We ran DFT-PBEsol on Ba2YAuO6 (Fm-3m) and found that its Voigt-Reuss-Hill Poisson ratio ν$_{VRH}$ is 0.269, its polycrystalline P-wave velocity is 5.725 km/s, its polycrystalline shear wave velocity is 3.221 km/s and its elastic-constant Debye temperature T$_D$ is 438.0 K.